First-principles data

bare (100) face of TiN, tricarbonyl(trimethylenemethane)ruthenium adsorbed on a full inhibitor layer of bis(dimethylamino)dimethylsilane (bound by SiMe2(NMe2)2 → SiC4H12N* + C2H6N*; 1.1 per nm²), 1.78 nm² cell / rev-vdW-DF2//r2SCAN+rVV10 (remark: not checked against measurements; its electronic state is in doubt) / molecular adsorption energy (negative if bound) -0.59 eV